DFT results

Formula	Space group	Case	Method	Remark	Result
oxidative attack of H2SO5 in water on the Si–Si bond of SiH2-Si at a (100)-type edge of the hydrogen-terminated Si10 cage model of silicon	-	+3 explicit H2O, [preassociated etchant] = 1 M, one-step oxidation	LC-ωPBE-D3(BJ)/SMD//B3LYP-D4	this method missed its lab check	effective activation Gibbs energy at 25 °C (maximum rise above the lowest preceding minimum, reactants included) 160.5 kJ/mol; common logarithm of the transition-state theory (TST) rate per bond per second with 1 molar pre-associated etchant at 25 °C -15.3
heavily thallium-doped 3C-SiC (F-43m) with 1.56% carbon-site substitution (7.6×10²⁰ cm⁻³)	-	periodic charge-neutral doping, pristine r2SCAN lattice constants, SOC not included	r²SCAN	not checked against measurements; its carriers are neither clearly free nor bound	theoretical average energy of the next-to-lowest majority-spin dopant-induced band in the gap, from the valence band edge 1.52 eV; theoretical bottom of the second majority-spin impurity band from the bottom of the gap, above the valence-band edge 1.34 eV; theoretical second-lowest majority-spin in-gap impurity band, top above E_VBM 1.71 eV; filling fraction of the second-lowest in-gap impurity band in the majority-spin channel 100 %; Tl site projection of the second-lowest spin-majority in-gap defect band 30 %; 2nd-lowest majority-spin in-gap IB weight on Tl's neighbors 24 %
NV2	P-31m	Ta diffusion via vacancies, substituting for V, as a complex with a vacant V site	optB86b-vdW on r²SCAN geometries	not checked against measurements; activation energies built on it missed their lab check	migration energy in the (001) plane 2.76 eV; upper bound on the migration barrier for three-dimensional diffusion 2.80 eV; highest saddle-point energy for solute jumps, relative to the most stable solute–vacancy pair 2.48 eV
clean (0001) facet of α-phase Al2O3	-	ordered monolayer of the carboxylic acid C7HF5O2 (R-COOH → RCOO* + H*, R = pentafluorophenyl, H* on a surface anion), molecules packed at 2.56 per nm², 1 to a cell	rev-vdW-DF2	not checked against measurements	average reaction energy per adsorbate (uncoated surface and gas as reference, negative = favourable) -2.65 eV; area-normalized reaction energy with respect to the uncoated substrate and the vapor (negative values favorable) -6.8 eV/nm²
HfO4Zr	Pc	Ta–La complex (TaHf–LaHf), polar orthorhombic phase, Hf and Zr in alternate (001) planes, charge +1, spin 1/2, about C1 symmetry, nucleus: Hf with 7 O at 2.03 to 2.26 Å, 2.1 Å from the atom with the most spin	DD-PBE0 on HSE06 geometries	a lower, rearranged state exists; the isotropic part lacks core polarization	isotropic hyperfine coupling constant of ¹⁷⁷Hf -24.0 MHz; ¹⁷⁷Hf anisotropic hyperfine parameter b (A∥ = a + 2b) -0.87 MHz
reduced-density amorphous SiO2	-	reaction Si-O + HCl → Si-Cl + H-O of one molecule with one Si-O bond, at the top of the reaction barrier for one typical 1.63 Å bond, first shell of attacked Si: 4 O, of departing O: 2 Si, starting angle at O 127°	r²SCAN+rVV10	the glass is a bond-switching model	Bader atomic charge Q of the attacked silicon centre 3.18 e; Bader effective charge of the departing O atom -1.50 e; Bader charge q of the Cl from the incoming molecule -0.73 e; Bader effective charge of the H atom that undergoes transfer 0.67 e
In-Ga-Zn oxide (amorphous, 5:1:6 metal atomic ratio)	-	O atom (of a hydroxyl; neighbours Zn at 1.96 Å (which has 4 O), Zn at 1.99 Å (4 O), In at 2.18 Å (4 O); H at 1.008 Å; 1.01 Å from the defect) at interstitial H (charge +1; as a hydroxyl; nearest metals Zn at 2.4 Å, Zn at 2.4 Å, In at 2.6 Å, Ga at 2.7 Å and In at 2.9 Å)	r²SCAN with a full core hole	such values missed their lab check; a learned potential made the glass	O K-edge onset energy relative to that of the same atom in the defect-free cell 2.16 eV; O K-edge XANES centroid shift (same atom, with defect minus without) 1.03 eV
elementary step N2H4* → NH2NH* + H* on C6H6-covered Mo(321) with 1.2 preadsorbed C6H6 per nm²	-	1.67 nm² of surface per periodic cell	rev-vdW-DF2	not checked against measurements	ΔE_r (each adsorbed species calculated separately) -1.17 eV
F on O's site in amorphous In-Ga-Zn oxide (In:Ga:Zn = 1:4:1)	-	-	HSE06 (relaxed in HSE06)	a learned potential made the glass; not checked against measurements; some of the neutral vacancies are shallow in r2SCAN, and may ionise in a larger cell	standard deviation over sites of the Fermi level, counted upwards from the conduction band minimum, at which the ion takes two electrons and parts into a neutral O vacancy and a distant ion (charge +1) 0.28 eV
one added water molecule (whole or as two hydroxyls) in amorphous In-Ga oxide (In:Ga = 1:5)	-	at a site beside a void where it rests at charge 0 as two hydroxyls, with O bonded to Ga at 1.97 Å, Ga at 2.12 Å, and O bonded to Ga at 1.93 Å, In at 2.17 Å, Fermi level at the conduction band minimum, against water vapour	DD-PBE0	a learned potential made the glass; not checked against measurements, and a related check on crystals missed; without dispersion; one site in one model	formation energy at charge 0 -0.87 eV
CpMo(CO)2(allyl) + GeH4 → CpMo(CO)2H + GeH3CH2CHCH2 exchange in the gas phase	-	-	PBE0-D3(BJ)//ωB97X-D3(BJ)	not checked against measurements	Δ_rH(298 K) 164.1 kJ/mol
the reaction Ru(Cp)* → Ru(cyclo[CCHCHCHCH])* + H* on Ru(0001) precovered with 3.9 O per nm²	-	1.02 nm² cell	harmonic transition-state theory on rev-vdW-DF2	this method missed its lab check on clean surfaces' barriers; an adsorbate's ring lies on the surface, and has nearly left its metal	common logarithm of the rate constant of the back reaction in s⁻¹ per site, at 300 °C and unit coverages 9.4
gas-phase silylation Ti(N(CH3)2)2Cl2 + Si2H6 → Ti(N(CH3)2)(SiH3)Cl2 + SiH3N(CH3)2	-	-	r²SCAN-D4//ωB97X-D3(BJ)	not checked against measurements	Δ_rH(298 K) 79.3 kJ/mol
zinc-blende SZn	F-43m	interstitial Si (Si_i), at the chemical-potential limit giving the lowest formation energy, Δμ(Si) = 0 eV (elemental reference)	r²SCAN with HSE06 band edges	a lower state may be missing; the guest may have taken a host atom's site; not checked against measurements	E_form at the VBM (q = +2) 1.13 eV; defect formation energy at mid-gap 4.51 eV
third transition state in the aqueous cleavage of the Sn-O bond of Sn(OH)3-OZn(OH)(H2O)2 (a cluster model of an oxide of In, Ga, Zn or Sn, such as IGZO or ITO) by HF with H3O⁺	-	3 further explicit waters, etchant at 1 mol/L, its parts already together, a path on which the metal first binds the new group; at this point: Sn-O breaks	ωB97M-V/SMD//B3LYP-D4	-	Wiberg bond order (WBO) of the tin–oxygen bond to the leaving group 0.08
diffusion of the interstitial O along the (103)[010] symmetric tilt grain boundary in C11b WSi2	-	-	RPBE	not checked against measurements	E_segr vs the same defect in bulk WSi2 (<0 = bound) -1.29 eV
neutral aqueous hydrolysis of Si(OSiH3)(OH)2–OSiH3 (a cluster mimicking SiO2) at the Si–O bond	-	associative reaction in pure water with 2 more waters included explicitly	PBE0-D3(BJ)/SMD//B3LYP-D4	this method missed its lab check	free energy of the pre-reaction complex with respect to the isolated reactants at 25 °C 10.6 kJ/mol; ΔG_TS1 relative to the sum of the isolated reactants (Si–O bond making, T = 25 °C) 60.3 kJ/mol; free-energy difference at 25 °C (first intermediate, an adduct, minus separated reactants) 57.1 kJ/mol; ΔG(separated reactants → adduct Int2) at 25 °C 86.5 kJ/mol; ΔG of the product complex vs. separated reactants (25 °C) 24.5 kJ/mol
In-Ga-Zn oxide (amorphous, 2:1:1 metal atomic ratio)	-	O atom (bonded to 3 In and 1 Zn; 3.19 Å from the defect) at an O vacancy with one H 3.1 Å away (charge -1; as H on metal; the missing O was bonded to 1 Ga and 2 Zn; the metals nearest to the vacant site are Zn at 1.6 Å, Ga at 1.6 Å, Zn at 2.2 Å, Zn at 2.6 Å and In at 3.3 Å)	r²SCAN	not checked against measurements; a learned potential made the glass; the structure isn't a minimum in HSE06; it may ionize in a larger cell; metals trap two of the electrons, and in HSE06 such forms are almost never as stable as charge +1; without the cell's charged background, about 0.2 eV higher per unit of positive charge; with the core hole its sign may differ	initial-state chemical shift of the O 1s binding energy from its mean in the defect-free film -0.64 eV; change in the atom's initial-state O 1s binding energy on introducing the defect -0.39 eV
vitreous GeSe	-	reaction Ge-Ge + H2 → Ge-H + H-Ge of one molecule with one Ge-Ge bond, for a typical Ge–Ge bond of 2.55 Å, with 2 Se and 2 Ge neighbors on the attacked atom and 3 Se and 1 Ge on the leaving atom, whose other bonds make angles of 105°, 115° and 132° with this bond	rev-vdW-DF2 on r²SCAN+rVV10 geometries	the same calculation in r2SCAN+rVV10 missed its lab check on reaction energies; a learned potential made the glass; includes a lasting rearrangement of the glass	E(product) − E(empty glass) − E(free molecule) 0.54 eV
single Co adatom on graphene with its in-plane lattice constant expanded by 1.5% in both directions	-	-	rev-vdW-DF2	the same calculation in r2SCAN+rVV10 missed its lab check on barriers; functionals disagree on its spin	hopping barrier along the easiest diffusion direction 0.453 eV
β-N4Si3	-	Hf–Ge complex (HfSi–GeSi), spin-polarized, total moment 1 μB at charge state -1 and 0 μB at charge state -2, not the lowest-energy structure but a metastable one at charge state -2	r²SCAN	one charge is never the lowest (negative U); such energies were too low in their lab check	vertical defect-to-conduction-band transition energy, initial charge -2 2.07 eV; photon energy of vertical emission on hole capture at charge -2, if radiative 2.92 eV
diamond-cubic Ge	Fd-3m	O–N complex (O_i–N_Ge), at the measured lattice, charge +1, Cs symmetry, local vibrational mode: the highest of 5, an asymmetric Ge-O-Ge stretch	GGA-PBEsol	-	harmonic mode frequency ω (64-site supercell, Brillouin zone sampled at one point) 810 1/cm
diamond cubic Si	Fd-3m	Au on Si's site next to interstitial Li, charge 0, spin 1, about C3v symmetry, nucleus: Si with 4 Si at 2.33 to 2.35 Å, 6.11 Å from the atom with the most spin, mean of 3 alike	HSE	the ground state is unsure	spin density integrated over the atom's Voronoi cell 0.022 electrons; net s-electron spin within the atom's projector augmented-wave sphere 0.002 electrons; p-projected spin magnetization within the atom's PAW sphere 0.010 electrons; integrated d spin density inside the atomic PAW sphere 0.001 electrons
zinc-blende AsB	-	vacancy–Si complex (VB–SiAs), global-minimum configuration found for each charge state	HSE	not checked against measurements	ε(-1/-2) − E_VBM at ΔV/V = -1.5% (hydrostatic) 1.009 eV; ε(-1/-2) − E_VBM at ΔV/V = +1.5% (hydrostatic) 1.038 eV; defect level (-1/-2) above E_v with -2% biaxial strain in the (001) plane, in the energetically preferred orientation 1.037 eV; defect level (-1/-2) above E_v with +2% biaxial strain in the (001) plane, in the energetically preferred orientation 0.916 eV; Fermi level above E_V at which the stable charge state changes between -1 and -2, for the lowest-energy defect orientation at -1% strain under uniaxial stress along [110] 0.932 eV; Fermi level above E_V at which the stable charge state changes between -1 and -2, for the lowest-energy defect orientation at +1% strain under uniaxial stress along [110] 0.998 eV